Computed values

Compound & Symmetry & Case & Theory & DOS within ~0.4 eV of E$_F$ [states/eV per atom] \\
\hline
trigonal Ta$_5$Nb$_3$C$_2$N$_2$ & No. 156 & substitutional antimony impurity at the niobium site (site 1 of 3), 1 of 12 replaced & GGA-PBEsol & 0.383 \\
MnP-type palladium monosilicide & - & substitutional titanium impurity at the palladium site, 1 of 16 replaced & GGA-PBEsol & 0.337 \\
monoclinic PtPdSi & No. 6 & - & GGA-PBEsol & 0.218 \\
monoclinic MgAu$_5$Ag$_2$ & No. 12 & substitutional cadmium impurity at the magnesium site, 1 of 4 replaced & HSE & 0.239 \\
B20 PtAl & No. 198 & - & HISS & 0.149 \\
tetragonal YIr$_4$Ge$_6$ & No. 121 & neutral hydrogen interstitial defect, supercell size: 33 atoms & GGA-PBEsol & 0.314 \\
hexagonal YAu$_2$Al$_3$ & No. 191 & substitutional tin impurity at the aluminum site, 1 of 18 replaced & GGA-PBEsol & 0.305 \\
trigonal K$_2$PdNiH$_6$ & No. 164 & - & r²SCAN & 0.091 \\